Cd$_{2}$CoC$_{10}$N$_{4}$O$_{8}$H$_{14}$Cl$_{4}$ (P$\bar{1}$) was studied in PBEsol (remark: doubtful), where its shear modulus (Hill average) equals 8.50 GPa, its Young's modulus (Hill average) equals 22.04 GPa, its Poisson's ratio (Hill average) equals 0.296, its longitudinal speed of sound in a polycrystal equals 3.505 km/s, its transverse speed of sound in a polycrystal equals 1.888 km/s and its elastic Debye temperature equals 273.8 K.

ScCo$_{2}$Ga$_{2}$ (I4/mmm) was studied in PET-OMat-S (machine-learned potential), where its shear modulus (Hill average) equals 29.17 GPa, its Young's modulus (Hill average) equals 80.86 GPa, its elastic constant C11 equals 133.2 GPa, its elastic constant C12 equals 103.2 GPa, its elastic constant C13 equals 108.0 GPa and its elastic constant C33 equals 169.3 GPa.

Cs$_{2}$LiInCl$_{6}$ (Fm$\bar{3}$m) was studied in PET-OMAD-S (machine-learned potential), where its shear modulus (Hill average) equals 12.58 GPa, its Young's modulus (Hill average) equals 31.97 GPa, its elastic constant C11 equals 35.73 GPa, its elastic constant C12 equals 17.02 GPa, its elastic constant C44 equals 15.33 GPa and its Poisson's ratio (Hill average) equals 0.271.

Pd$_{4}$Mn$_{5}$ (Immm) was studied in MACE-MPA-0 (machine-learned potential) (remark: not the ground state), where its shear modulus (Hill average) equals 41.44 GPa, its Young's modulus (Hill average) equals 107.8 GPa, its Poisson's ratio (Hill average) equals 0.300, its longitudinal speed of sound in a polycrystal equals 4.105 km/s, its transverse speed of sound in a polycrystal equals 2.194 km/s and its elastic Debye temperature equals 295.8 K.

Within SevenNet-l3i5 (machine-learned potential), Hf$_{2}$OBr$_{5}$ (I4/mmm) is found to have a shear modulus (Hill average) of 22.58 GPa, a Young's modulus (Hill average) of 58.00 GPa, a Poisson's ratio (Hill average) of 0.284, a longitudinal speed of sound in a polycrystal of 3.931 km/s, a transverse speed of sound in a polycrystal of 2.159 km/s and an elastic Debye temperature of 223.2 K.

MgZn$_{3}$Se$_{2}$Te$_{2}$ (Cmm2) was studied in PET-MAD-S 1.6 (machine-learned potential), where its shear modulus (Hill average) equals 23.19 GPa, its Young's modulus (Hill average) equals 60.07 GPa, its Poisson's ratio (Hill average) equals 0.295, its longitudinal speed of sound in a polycrystal equals 4.014 km/s, its transverse speed of sound in a polycrystal equals 2.164 km/s and its elastic Debye temperature equals 241.1 K.

Sc$_{4}$TiAsTe$_{2}$ (P2/m) was studied in PET-OMat-S (machine-learned potential) (remark: not the ground state), where its shear modulus (Hill average) equals 20.68 GPa, its Young's modulus (Hill average) equals 55.63 GPa, its Poisson's ratio (Hill average) equals 0.345, its longitudinal speed of sound in a polycrystal equals 4.258 km/s, its transverse speed of sound in a polycrystal equals 2.070 km/s and its elastic Debye temperature equals 240.1 K.

CsZnInCl$_{6}$ (P312) was studied in r2SCAN, where its shear modulus (Hill average) equals 7.54 GPa, its Young's modulus (Hill average) equals 20.04 GPa, its elastic constant C11 equals 38.02 GPa, its elastic constant C12 equals 17.50 GPa and its elastic constant C13 equals 12.55 GPa.

Within PET-OMat-S (machine-learned potential), CuFeSb (P4/nmm) is found to have a shear modulus (Hill average) of 43.08 GPa, a Young's modulus (Hill average) of 111.8 GPa, an elastic constant C11 of 138.2 GPa, an elastic constant C12 of 87.12 GPa, an elastic constant C13 of 54.70 GPa and an elastic constant C33 of 160.7 GPa.

Within PET-OMat-S (machine-learned potential), TaMo$_{3}$ (Fm$\bar{3}$m) is found to have a shear modulus (Hill average) of 95.91 GPa, a Young's modulus (Hill average) of 253.4 GPa, an elastic constant C11 of 397.9 GPa, an elastic constant C12 of 154.9 GPa, an elastic constant C44 of 81.84 GPa and a Poisson's ratio (Hill average) of 0.321.

tetragonal CsAuBr2I (I4/mmm) was studied in PBEsol, where its shear modulus (Hill average) equals 4.11 GPa, its Young's modulus (Hill average) equals 11.28 GPa, its elastic constant C11 equals 29.72 GPa, its elastic constant C12 equals 15.28 GPa and its elastic constant C13 equals 2.26 GPa.

FeCo2Ru5 (Cmmm) was studied in SevenNet-0 (machine-learned potential) (remark: not the ground state; doubtful: it relaxed to a cell whose proportions differ from the given one's by over 8%), where its shear modulus (Hill average) equals 38.99 GPa, its Young's modulus (Hill average) equals 111.5 GPa, its Poisson's ratio (Hill average) equals 0.430, its longitudinal speed of sound in a polycrystal equals 5.344 km/s, its transverse speed of sound in a polycrystal equals 1.878 km/s and its elastic Debye temperature equals 272.0 K.

Within MACE-MPA-0 (machine-learned potential), Ag$_{3}$In$_{2}$Sn$_{3}$ (R$\bar{3}$m) is found to have a shear modulus (Hill average) of 9.02 GPa, a Young's modulus (Hill average) of 25.46 GPa, an elastic constant C11 of 54.26 GPa, an elastic constant C12 of 38.72 GPa, an elastic constant C13 of 46.94 GPa and an elastic constant C33 of 68.03 GPa.

CeBr3 (P63/m) was studied in MACE-MPA-0 (machine-learned potential), where its shear modulus (Hill average) equals 13.19 GPa, its Young's modulus (Hill average) equals 32.94 GPa, its elastic constant C11 equals 30.89 GPa, its elastic constant C12 equals 8.11 GPa, its elastic constant C13 equals 24.48 GPa and its elastic constant C33 equals 51.68 GPa.

FeNi$_{2}$Au (R$\bar{3}$m) was studied in EAM (force field), where its shear modulus (Hill average) equals 35.17 GPa, its Young's modulus (Hill average) equals 96.95 GPa, its elastic constant C11 equals 190.2 GPa, its elastic constant C12 equals 106.8 GPa, its elastic constant C13 equals 94.70 GPa and its elastic constant C33 equals 222.8 GPa.

Zr4TaC4 (I4/m) was studied in PET-OMAD-S (machine-learned potential), where its shear modulus (Hill average) equals 120.1 GPa, its Young's modulus (Hill average) equals 295.4 GPa, its elastic constant C11 equals 384.6 GPa, its elastic constant C12 equals 81.22 GPa, its elastic constant C13 equals 80.07 GPa and its elastic constant C33 equals 388.3 GPa.

Within EAM (force field), NiW$_{8}$ (I4/mmm) is found to have a shear modulus (Hill average) of 140.3 GPa, a Young's modulus (Hill average) of 358.7 GPa, an elastic constant C11 of 427.0 GPa, an elastic constant C12 of 186.2 GPa, an elastic constant C13 of 182.9 GPa and an elastic constant C33 of 468.7 GPa.

ordered GaP$_{0.8}$Sb$_{0.2}$ (R3m) was studied in PET-OMat-S (machine-learned potential), where its shear modulus (Hill average) equals 39.83 GPa, its Young's modulus (Hill average) equals 99.20 GPa, its elastic constant C11 equals 120.1 GPa, its elastic constant C12 equals 37.06 GPa, its elastic constant C13 equals 32.92 GPa and its elastic constant C33 equals 139.1 GPa.

V3In (P4/mmm) was studied in MACE-MPA-0 (machine-learned potential), where its shear modulus (Hill average) equals 51.38 GPa, its Young's modulus (Hill average) equals 137.1 GPa, its elastic constant C11 equals 194.0 GPa, its elastic constant C12 equals 105.6 GPa, its elastic constant C13 equals 111.0 GPa and its elastic constant C33 equals 197.2 GPa.

Within PET-OMat-S (machine-learned potential), GdRhGa (Cmcm) is found to have a shear modulus (Hill average) of 43.74 GPa, a Young's modulus (Hill average) of 113.1 GPa, an energy relative to the P-62m structure of 51.61 meV/atom, a Poisson's ratio (Hill average) of 0.293, a longitudinal speed of sound in a polycrystal of 4.025 km/s and a transverse speed of sound in a polycrystal of 2.179 km/s.

Within PET-MAD-S 1.6 (machine-learned potential), FrKNaBi (P$\bar{3}$m1) is found to have a shear modulus (Hill average) of 8.61 GPa, a Young's modulus (Hill average) of 20.31 GPa, an elastic constant C11 of 24.73 GPa, an elastic constant C12 of 6.43 GPa, an elastic constant C13 of 1.61 GPa and an elastic constant C33 of 26.23 GPa.

IrTaO$_{4}$ (P2/c) was studied in SevenNet-l3i5 (machine-learned potential), where its shear modulus (Hill average) equals 66.24 GPa, its Young's modulus (Hill average) equals 182.4 GPa, its Poisson's ratio (Hill average) equals 0.377, its longitudinal speed of sound in a polycrystal equals 5.627 km/s, its transverse speed of sound in a polycrystal equals 2.503 km/s and its elastic Debye temperature equals 373.1 K.

Within SevenNet-l3i5 (machine-learned potential), Sr$_{2}$AsI (R$\bar{3}$m) is found to have a shear modulus (Hill average) of 13.11 GPa, a Young's modulus (Hill average) of 34.19 GPa, an elastic constant C11 of 50.90 GPa, an elastic constant C12 of 19.07 GPa, an elastic constant C13 of 20.72 GPa and an elastic constant C33 of 40.03 GPa.

Within SevenNet-l3i5 (machine-learned potential), Ga4Al2N5P (Cm) is found to have a shear modulus (Hill average) of 69.85 GPa, a Young's modulus (Hill average) of 179.7 GPa, a Poisson's ratio (Hill average) of 0.286, a Vickers hardness (empirical estimate) of 10.55 GPa, a longitudinal speed of sound in a polycrystal of 6.990 km/s and a transverse speed of sound in a polycrystal of 3.826 km/s.